Calculated properties

r²SCAN+rVV10 predicts that a sheet of WO2F2 (Cc) (2 layers) has an EA of 6.58 eV.
rVV10 predicts that a sheet of rhombohedral HHfITe (R3m, #160) (2 layers) (remark: doubtful) has an EA of 2.74 eV.
hybrid DFT (HSE06) gives the (11-20) surface of CuAlSe2 (R3m) (11.9 Å film) an EA of 4.06 eV.
sX-LDA predicts that orthorhombic Bi3S6Sb(100) (Cmc2_1, #36) (10.9 Å film) (remark: doubtful: the cells may differ in a second way, such as a distortion that only some of them made, so their differences needn't come from the stated change) has an EA of 3.69 eV.
rVV10 predicts that a sheet of monoclinic I6Mn2Pb (C2/m, #12) (1 layer) has an EA of 4.41 eV.
PBEsol+D3(BJ) predicts that the (11-20) surface of CdAlAsSe (R3m) (4.1 Å film) has an EA of 3.61 eV.
DFT (r2SCAN) gives tetragonal AgBaFSe(100) (P4/nmm, #129) (4.3 Å film) an EA of 2.75 eV.
HISS gives orthorhombic AsBa2BiHg(110) (Cmc2_1, #36) (9.2 Å film) an EA of 1.74 eV.
HISS+SOC predicts that the (010) surface of Rb4Au2O (C2/m) (8.7 Å film) has an EA of 1.39 eV.
DFT (LDA) gives tetragonal SrTe3(100) (P-42_1m, #113) (7.8 Å film) an EA of 4.37 eV.
HISS gives orthorhombic Br3CsK2(010) (Immm, #71) (3.4 Å film) an EA of 1.21 eV.
rMS-RPBEl predicts that rhombohedral In2Te3(10-11) (R-3c, #167) (12.2 Å film) has an EA of 4.49 eV.
MS-PBEl gives a (010) film of BeS2Zn (about 12 Å thick ({10-10} on the underlying hexagonal axes), with Te for the outermost S) an EA of 2.72 eV.
r²SCAN+rVV10 predicts that a sheet of AsP3 (Cm) (2 layers) (remark: doubtful) has an EA of 4.67 eV.
DFT-PBEsol gives monoclinic AsIn5NP3(010) (Cm, #8) (4.0 Å film) an EA of 3.76 eV.
EV93 gives a sheet of monoclinic CuGeO3 (C2/m, #12) (2 layers) (remark: not the ground state) an EA of 5.29 eV.
DFT (r2SCAN) gives cubic AcHO(110) (F-43m, #216) (4.1 Å film) an EA of 0.79 eV.
MS0 predicts that orthorhombic As4In5P(100) (Imm2, #44) (4.3 Å film) has an EA of 3.48 eV.
EV93 predicts that cubic Cs2F6FeRb(110) (Fm-3m, #225) (13.0 Å film) has an EA of 3.07 eV.
hybrid DFT (HSE06) gives orthorhombic Li3NbO4(010) (Pmn2_1, #31) (11.2 Å film) an EA of 0.88 eV.
DFT-PBEsol predicts that trigonal AlAsInSb(11-20) (P3m1, #156) (13.0 Å film) has an EA of 4.14 eV.
hybrid DFT (HSE06) predicts that tetragonal Al2As2InSb(100) (I-4m2, #119) (6.3 Å film) has an EA of 4.66 eV.
hybrid DFT (HSE06) gives cubic Cs2I6Po(111) (Fm-3m, #225) (6.8 Å film) an EA of 3.72 eV.
TASK predicts that the (11-20) surface of NaLuSe2 (R-3m) (4.0 Å film) has an EA of 1.60 eV.
LDA+U predicts that a Sc-for-Np substitution in a sheet of NpO5Se (1 in 4) has an EA of 5.97 eV.
hybrid DFT (HSE06) predicts that a sheet of monoclinic SSc2Te2 (Cm, #8) (2 layers) (remark: doubtful) has an EA of 4.64 eV.
DFT (LDA) predicts that rhombohedral F3HgNa(11-20) (R3c, #161) (8.8 Å film) has an EA of 5.45 eV.
optB86b-vdW gives monoclinic CaO8Ti2W(100) (C2/m, #12) (10.5 Å film) an EA of 5.07 eV.
DFT-PBEsol predicts that tetragonal H2PdRb2(001) (I4/mmm, #139) (6.3 Å film) has an EA of 0.84 eV.
r²SCAN+rVV10 gives tetragonal STl(100) (I4/mcm, #140) (3.8 Å film) an EA of 4.35 eV.
HSE06+D3 predicts that a sheet of rhombohedral Bi2Po2S (R-3m, #166) (2 layers) has an EA of 4.34 eV.
DFT (r2SCAN) gives the (100) surface of Ba2GaSnAs (P21/m) (22.6 Å film) an EA of 2.81 eV.